DFT results

r2SCAN+rVV10 run on HfAl2O5 (amorphous), reaction Al-O + HF → Al-F + H-O of one molecule with one Al-O bond, after reaction at a single typical 1.82 Å bond, target Al originally 5-fold coordinated by O, leaving O 3-fold by Al at 98° and 132° to the bond (remark: a learned potential made the glass; other bonds change too; the molecule splits at another bond first; the attacked bond doesn't fully break) finished: Al–O distance (attacked atom to leaving atom) = 2.00 Å, distance of the molecule's fluorine atom from the attacked aluminum atom = 1.79 Å, r(F_mol···H_transferred) = 2.90 Å, O(leaving)–H(transferred) distance = 0.98 Å
r2SCAN+rVV10 run on Al2O3 (amorphous), reaction Al-O + H2S → Al-SH + H-O of one molecule with one Al-O bond, post-reaction structure, one 1.77 Å bond selected for a low transition state, 4 O on the attacked Al, 3 Al on the leaving O, angles to that bond at O of 91° and 138° (remark: a learned potential made the glass; other bonds change too; the attacked bond doesn't fully break) finished: Al–O distance (attacked atom to leaving atom) = 1.89 Å, distance of the molecule's sulfur atom from the attacked aluminum atom = 2.47 Å, r(S_mol···H_transferred) = 2.34 Å, O(leaving)–H(transferred) distance = 0.98 Å
r2SCAN+rVV10 run on Zr2Al2O7 (amorphous), reaction Al-O + HF → Al-F + H-O of one molecule with one Al-O bond, at one 1.75 Å bond picked for a low transition state, with the attacked Al bonded to 4 O, and the leaving O to 2 Al and 1 Zr at angles of 108° and 112° to the bond, in the product (remark: a learned potential made the glass; other bonds change too; the molecule falls apart with no barrier; the attacked bond doesn't fully break) finished: Al–O distance (attacked atom to leaving atom) = 1.83 Å, distance of the molecule's fluorine atom from the attacked aluminum atom = 2.32 Å, r(F_mol···H_transferred) = 1.89 Å, O(leaving)–H(transferred) distance = 0.97 Å